Calculated properties

- amorphous Si39C31H30 at 1.987 g/cm³: r2SCAN meta-GGA (remark: a learned potential made the glass) low-frequency dielectric constant 6.79
- amorphous yttrium scandium oxynitride (Sc/(Y+Sc) = 0.08, N/(N+O) = 0.12): r2SCAN meta-GGA (remark: a learned potential made the glass) low-frequency dielectric constant 17.7
- amorphous Sb39Ge23Se38: r²SCAN with HSE06's shift (remark: a learned potential made the glass) optical constant n at 1550 nm 4.447
- a-Y0.45Si0.29Zr0.26O1.775: r²SCAN+rVV10 (remark: a learned potential made the glass) density (d) 4.584 g/cm3, elastic modulus (E) 107 GPa, mean number of nearest neighbours around a cation 5.82, mean bond length ⟨d⟩ 2.127 Å, ΔEf -3.56 eV per atom
- Zr0.56Ni0.44 metallic glass: r2SCAN meta-GGA (remark: a learned potential made the glass) density (d) 7.365 g/cm3, mean coordination 12.2, mean bond length ⟨d⟩ 2.912 Å, ΔEf -0.269 eV per atom
- a-Ge0.41Se0.59: r²SCAN with HSE06's shift (remark: a learned potential made the glass; this method failed a lab check: Tauc gap, between like materials) calculated Tauc bandgap Eg 1.26 eV
- a-Ge0.05Si0.23Te0.72: r²SCAN with HSE06's shift (remark: a learned potential made the glass; this method failed a lab check: Tauc gap, between like materials) calculated Tauc bandgap Eg 0.999 eV
- amorphous silicon aluminum boron oxynitride (Al/(Si+Al+B) = 0.17, B/(Si+Al+B) = 0.17, N/(N+O) = 0.32): r²SCAN+rVV10 (remark: a learned potential made the glass) density (d) 2.503 g/cm3, elastic modulus (E) 111 GPa, mean number of nearest neighbours around a cation 3.85, mean bond length ⟨d⟩ 1.659 Å, ΔEf -2.24 eV per atom
- a-W0.41Al0.13Ir0.13N0.33: r2SCAN meta-GGA (remark: a learned potential made the glass) density (d) 13.45 g/cm3, mean coordination 8.71, mean bond length ⟨d⟩ 2.589 Å, ΔEf -0.185 eV per atom
- a-In0.7Zn0.18Sn0.12O1.47: r2SCAN meta-GGA (remark: a learned potential made the glass) low-frequency dielectric constant 15.8
- a-Si0.15Se0.53S0.32: r²SCAN with HSE06's shift (remark: a learned potential made the glass; this method failed a lab check: Tauc gap, between like materials) calculated Tauc bandgap Eg 1.86 eV
- amorphous Ti62Zr38 oxide: r2SCAN meta-GGA (remark: a learned potential made the glass) low-frequency dielectric constant 28.2
- a-Ge0.46As0.16Se0.38: r²SCAN+rVV10 (remark: a learned potential made the glass) density (d) 4.798 g/cm3, elastic modulus (E) 35.9 GPa, mean coordination 3.10, mean bond length ⟨d⟩ 2.470 Å, ΔEf -0.0554 eV per atom
- a-Zn0.76In0.14Al0.1O1.12: r2SCAN meta-GGA (remark: a learned potential made the glass) low-frequency dielectric constant 12.5
- a-Nb0.5Ta0.5O2.5: r2SCAN meta-GGA (remark: a learned potential made the glass) low-frequency dielectric constant 23.4
- a-Hf0.69Zn0.31O1.69: r²SCAN+rVV10 (remark: a learned potential made the glass) density (d) 8.654 g/cm3, elastic modulus (E) 128 GPa, mean number of nearest neighbours around a cation 5.81, mean bond length ⟨d⟩ 2.081 Å, ΔEf -3.22 eV per atom
- amorphous Hf56Zr28Si16 oxide: r²SCAN+rVV10 (remark: a learned potential made the glass) density (d) 7.152 g/cm3, elastic modulus (E) 134 GPa, mean number of nearest neighbours around a cation 5.97, mean bond length ⟨d⟩ 2.060 Å, ΔEf -3.57 eV per atom
- a-Zr0.41Si0.25Hf0.22Al0.12O1.94: r²SCAN+rVV10 (remark: a learned potential made the glass) density (d) 5.305 g/cm3, elastic modulus (E) 114 GPa, mean number of nearest neighbours around a cation 5.57, mean bond length ⟨d⟩ 2.001 Å, ΔEf -3.41 eV per atom
- amorphous silicon zirconium lanthanum oxynitride (Zr/(Si+Zr+La) = 0.19, La/(Si+Zr+La) = 0.15, N/(N+O) = 0.16): r²SCAN with HSE06's shift (remark: a learned potential made the glass) calculated Tauc bandgap Eg 4.77 eV, optical constant n at 633 nm 1.820
- a-Si0.87Ca0.13O1.87: r2SCAN meta-GGA (remark: a learned potential made the glass) low-frequency dielectric constant 5.00
- a-Zr0.63Cu0.05Si0.22N0.1: r2SCAN meta-GGA (remark: a learned potential made the glass) density (d) 6.050 g/cm3, mean coordination 11.3, mean bond length ⟨d⟩ 2.977 Å, ΔEf -0.665 eV per atom
- a-Sn0.52Ga0.23In0.19Zr0.06O1.79: r2SCAN meta-GGA (remark: a learned potential made the glass) low-frequency dielectric constant 13.9
- a-In0.41Sn0.39Si0.2O1.795: r²SCAN with HSE06's shift (remark: a learned potential made the glass) optical constant n at 633 nm 1.961
- a-Si0.28La0.27Al0.23B0.22O1.64: r²SCAN+rVV10 (remark: a learned potential made the glass) density (d) 3.798 g/cm3, elastic modulus (E) 74.3 GPa, mean number of nearest neighbours around a cation 4.87, mean bond length ⟨d⟩ 2.021 Å, ΔEf -3.19 eV per atom